Simulation summary

| Compound | Symmetry | System | Theory | Remark | Result |
|---|---|---|---|---|---|
| Zn–Te oxidation by H₂O₂(aq) in ZnTe modeled as the Zn(OH)(H₂O)₂-TeH cluster | - | 3 extra explicit H2O, [etchant] = 1 M, multistep oxidation pathway | ωB97M-V/SMD//B3LYP-D4 | this method missed its lab check; includes the metal's uptake of water; the metal may hold too few waters | electronic energy of the reactant complex relative to the separated reactants -78.4 kJ/mol; electronic energy of the first transition state relative to the separated reactants (Zn-O forms and H transfer) -38.5 kJ/mol; electronic energy of the intermediate relative to the separated reactants (with the bond whole and a new group other than water on the metal) -74.5 kJ/mol; electronic energy of the product complex relative to the separated reactants -264.2 kJ/mol |
| hydroxylated monoclinic HfO2(-111), with 2.3 terminal OH and 2.3 bridging OH per nm² | - | C atom (bonded to O and Co; C-O 1.14 Å, C-Co 1.78 Å) of intact adsorbed Co(CO)3(NO), coverage 0.76 per nm² | r²SCAN ΔSCF on r²SCAN+rVV10 geometries | its lab check passed, but had no case like this; a bond of the surface opens; less sure, as electrons probably drifted into a level that the hole pulls down | core-level C 1s binding energy (from the vacuum level of the adsorbate-free surface, calibrated to one measured line) 292.00 eV |
| Ta replacing Hf near the interface of an amorphous HfO₂ layer on amorphous SiO₂ | - | distance to interface 2 = 0.1 Å, in a-HfO₂, O coordination number 7 | HSE | one site in one model | net spin moment (charge state +1) 0.00 μB; length of the Ta atom's shortest bond, to O (charge state +1) 1.892 Å; intrinsic atomic orbital (IAO) charge of the Ta atom (charge state +1) 1.92 e |
| bare (111)-oriented gold surface | - | ordered monolayer of the carboxylic acid C12H24O3 (R-COOH → RCOO* + ½ H2, R = 11-hydroxyundecyl), Γ = 3.92 molecules nm⁻², 2/cell | BEEF-vdW on rev-vdW-DF2 geometries | this kind of calculation missed its lab check; such changes were mostly too negative; without the herringbone reconstruction | change in work function on coating -0.13 eV |
| Si₂N₂O | Cmc2₁, #36 | cleavage on the (010) plane, sinoite-type, c < b < a setting, cleaved across a 1.37 Å interplanar gap, both faces N-terminated | HSE06 on r²SCAN geometries | not checked against measurements | relaxed work of separation (both faces together, in the 1×1 cell) 4.48 J/m² |
| non-crystalline Ga-Zn oxide of metal composition Ga:Zn = 1:5 | - | Zn atom (bonded to 3 O and 1 H; to 4 O without the defect; 1.93 Å from the defect) at an O vacancy holding one H (charge +1; as H on metal; the missing O was bonded to 1 Ga and 3 Zn; nearest metals Ga at 1.8 Å, Zn at 2.0 Å, Zn at 2.5 Å, Zn at 2.7 Å and Ga at 3.2 Å) | r²SCAN | such values missed their lab check; a learned potential made the glass | quadrupole coupling C_Q of ⁶⁷Zn -38.1 MHz; field-gradient asymmetry η 0.49 |
| gas-phase reaction HfI3 → HfI2 + I | - | - | a collision-limit estimate on ωB97M-V//PBE0-D3(BJ) with Lindemann falloff | not checked against measurements; spin-contaminated | log10 of an upper bound on the rate constant in s⁻¹ (300 °C, in 100 Pa of N2) -16.3 |
| supported Rh_4 cluster on bare IrO₂(110) | - | lowest-lying isomer found, unreacted with the support | r²SCAN+rVV10 | this method missed its lab check; may include a change of the surface itself; the thin slab distorts | binding energy per atom against isolated adatoms (positive if bound) 0.76 eV; energy to detach one atom as an isolated adatom 1.48 eV; energy per atom relative to the bulk metal 1.07 eV; binding energy per atom against free atoms (positive if bound) 4.72 eV; energy to split into adsorbed clusters of 2 and 2 atoms 1.04 eV |
| anatase TiO₂ | I4₁/amd, #141 | germanium incorporated on the titanium sublattice (Ge_Ti), μ_tot(q = +1) = 1 μB, μ_tot(q = 0) = 0 μB | HSE06 + one-dimensional multiphonon theory | other routes probably dominate; such values missed their lab check badly, and real capture can be far faster | direct multiphonon capture cross-section at 300 K (electron capture at charge +1) 5.2e-21 cm²; direct multiphonon capture cross-section at 150 K (electron capture at charge +1) 1.4e-21 cm²; direct multiphonon capture cross-section at 450 K (electron capture at charge +1) 2.3e-20 cm²; direct multiphonon capture coefficient at 300 K (electron capture at charge +1) 6.6e-14 cm³/s; activation energy of the capture cross-section near 300 K (electron capture at charge +1) 0.08 eV |
| Si(100)-(2×1), with one H on each dimer atom, then modified (added HCl: 5.1 per nm²) | - | recoil ejection of Cl from the surface, kick along the outward normal to the Cl atom, which has 1 Cl-Si bond to the surface and is outermost, 1.18 nm² cell at 0 K, one trajectory after a recoil of 4.585 eV, the departing fragment being the kicked atoms with any ligands that hung on them, less any that have broken away | r²SCAN molecular dynamics | - | force pulling the departing fragment back (at 297.62 fs) 1.56 eV/Å; force pulling the departing fragment back (at 471.42 fs) -0.19 eV/Å |
| β-Si₃N₄ (0001) slab with 6.0 surface NH₂ and 6.0 surface NH per square nanometer | - | etch step (*N)HfF3 + HCl(g) → *NH + HfClF3(g) (HCl breaking the last Hf-N back bond; once the site has reacted with 2 HF; Hf in place of the reacting Si atom; the site also has a dative bond to *NH2), 1.50 nm^2 surface supercell | HSE06-D3(BJ)//r²SCAN+rVV10 | not checked against measurements | reaction energy (from the separated reactants to the separated products) 0.77 eV; reaction energy (from the separated reactants to the adsorbed products, before desorption) -1.50 eV; desorption energy of the gaseous product 2.27 eV |
| polar orthorhombic (Pca21) ZrO2 with Ce on 12.5% of the cation sites | - | (111) film at -2% biaxial strain, one quasi-random Zr28Ce4O64 cell, uniform polarization reversal with the polar and spacer layers swapping roles | HSE06 on r²SCAN+rVV10 geometries | not checked against measurements | switching barrier 11.0 meV per formula unit |
| gas-phase ion-pair formation e⁻ + Si(NH2)(NMe2) → Si(NH2)⁻ + NMe2⁺ (rearranged) + e⁻ | - | - | r²SCAN-D4//ωB97X-D3(BJ) | not checked against measurements; a ground state's spin is unsure | thermochemical threshold energy at 0 K 9.30 eV |
| HF₂⁻ attack on an In(OH)₂(H₂O)-AsH₂ cluster representing InAs with In–As bond rupture in aqueous medium | - | pathway with the entering group first bound to the metal, at 1 M etchant with 3 more explicit waters | PBE0-D3(BJ)/SMD//B3LYP-D4 | this method missed its lab check; the vibrations don't confirm a saddle; includes the metal's uptake of water; the metal may hold too few waters | Gibbs energy of the fourth transition state relative to the separated reactants (In-As breaks, 25 °C) 37.8 kJ/mol |
| 3C-GaP | - | silicon-vacancy pair (Si_Ga–V_P), charge 0, atom: Ga with 3 P at 2.40 to 2.55 Å and 1 Ga at 2.77 Å, 1.9 Å from the defect | r²SCAN ΔSCF | such values missed their lab check, which had only other elements; one k-point can split like atoms by about 0.3 eV | core-level Ga 2p binding-energy shift (relative to the perfect crystal) -0.33 eV; initial-state part of the Ga 2p shift (relative to the perfect crystal) -0.18 eV; final-state (screening) part of the Ga 2p shift (relative to the perfect crystal) -0.15 eV |
| OH⁻ attack on a Si(OH)₃-Ge(GeH₃)₃ cluster representing SiGe with Si–Ge bond rupture in aqueous medium | - | plus 3 explicit H2O, etchant conc. 1 M, proceeding associatively | ωB97M-V/SMD//B3LYP-D4 | this method missed its lab check | Gibbs energy of the reactant complex relative to the separated reactants (25 °C) -17.7 kJ/mol; Gibbs energy of the first transition state relative to the separated reactants (Si-O forms, 25 °C) 34.7 kJ/mol; Gibbs energy of the first intermediate relative to the separated reactants (adduct, 25 °C) -4.2 kJ/mol; Gibbs energy of the second intermediate relative to the separated reactants (with the bond broken and a new group on the center, 25 °C) -66.8 kJ/mol; Gibbs energy of the third transition state relative to the separated reactants (H transfer, 25 °C) -38.8 kJ/mol; Gibbs energy of the product complex relative to the separated reactants (25 °C) -102.6 kJ/mol |